bare Al(111), surface Al atom (bonded to 7 Al, and to 2 O of the adsorbate; 0.1 Å above the adsorbate-free surface's top heavy atom; one of 2 alike) beside reacted O3 (split into 3 × O (on Al)), coverage 0.91 per nm²
functional: r2SCAN+rVV10
remark: other products may be lower
Al-Al bond length (min): 2.75 angstrom
max. Al-Al bond distance: 2.99 angstrom
distance from surface Al to the bonded O atom of the adsorbate: 1.82 angstrom